Computed values

Crystal & Symmetry & System & Method & Remark & Result \\
\hline
MgHg₃STe₃ & Amm2 & - & PET-OMat-S (machine-learned potential) & - & G_VRH 12.60 GPa; Hill Young's modulus E_H 33.85 GPa; Poisson's ratio (Hill) 0.344; polycrystalline longitudinal sound velocity 2.870 km s⁻¹; polycrystalline transverse sound velocity 1.401 km s⁻¹; Debye temperature Θ_D from the average sound velocity 145.1 K \\
Sb₄MnSe₈ & R3̄m & +2.4% biaxial strain in the (0001) plane, other dimensions held & DFT (PBEsol) & - & mean density of states in a window of roughly ±0.4 eV centred on E_F 0.423 states/eV per atom; spin polarization near the Fermi level 14.63 %; largest local spin magnetic moment μ_spin 3.806 Bohr magnetons; ΔE vs. the undeformed cell 9.353 meV/atom; ⟨σ_∥⟩ (tension positive) 2.385 GPa \\
C₆FI₂N₃O₆ & C2 & - & HISS & - & calculated band gap 3.54 eV \\
Cs₂Te₃ & Cmc2₁ & +2% uniaxial strain along [100] & HSE06@PBE & - & calculated E_g^dir 1.131 eV \\
Ir2Co3PtAl2 & Pmmm & - & PET-OMat-S (machine-learned potential) & - & volume per atom 13.0 A^3/atom \\
YFe2Ge2 & I4/mmm & - & HSE06 hybrid DFT & - & magnetic moment per atom 1.12 μB per atom \\
CoSc₂O & R3̄m & - & HSEsol & - & calculated band gap 0.00 eV \\
I & I4/mmm & - & vdW-DF3-opt1 & - & mean density of states in a window of roughly ±0.2 eV centred on E_F 0.470 states/eV per atom \\
SrAuSn₂ & Cmcm & - & DFT (PBEsol) & - & mean density of states in a window of roughly ±0.2 eV centred on E_F 0.348 states/eV per atom \\
Y5Si3 & P63/mcm & - & r2SCAN meta-GGA & - & mean density of states in a window of roughly ±0.4 eV centred on E_F 0.558 states/eV per atom \\
RuNi₅Cu₂ & P6̄m2 & - & GAM & - & mean density of states in a window of roughly ±0.2 eV centred on E_F 1.606 states/eV per atom; spin polarization near the Fermi level -71.05 %; largest local spin magnetic moment μ_spin 0.735 Bohr magnetons \\
Sc2ZrNiCu2Ga3 & Cm & - & SevenNet-0 (machine-learned potential) & - & heat of formation -0.56 eV atom⁻¹ \\
Mo₂IrCo₅ & Amm2 & - & MS-PBEl & - & volume per atom 11.9 A^3/atom \\
Ti₄S₅Te₃ & P3m1 & - & MGGAC & - & mean density of states in a window of roughly ±0.4 eV centred on E_F 0.450 states/eV per atom \\
WCl₃Br & C2/m & at 0.5 GPa & PBE0 & - & calculated band gap 1.76 eV \\
Ge5C7 & Cm & -2.4% biaxial strain in the (001) plane & r2SCAN meta-GGA & - & volume per atom 10.9 A^3/atom \\
Cs3TlF4 & R3m & - & HSE06 hybrid DFT & - & a 8.541 Å; c-axis lattice parameter 10.40 Å; ρ_calc 5.151 g cm⁻³; mean NN distance 2.722 Å \\
AgCd₂GaO₄ & Fmm2 & - & BLYP & - & mean density of states in a window of roughly ±0.4 eV centred on E_F 0.261 states/eV per atom \\
TaWS₅ & C2/c & - & GAM & - & heat of formation 0.07 eV atom⁻¹ \\
C₆H₁₂S₂ & P1̄ & - & r²SCAN+D3(BJ) & - & calculated E_g^dir 2.500 eV \\
KCr₂F₇ & Cmmm & - & r2SCAN meta-GGA & not the ground state & volume per atom 12.8 A^3/atom \\
YbSbO4 & I41/amd & - & DD-r²SCANH & 4f levels left out & calculated band gap 5.25 eV \\
YGaO₃ & Imma & - & rMGGAC & - & electron effective mass 0.82 m_0 \\
Cd₅ZnS₅Te & P3m1 & - & MACE-MPA-0 (machine-learned potential) & - & lowest optical phonon frequency at Γ (imaginary shown as negative) 20.73 cm^-1 \\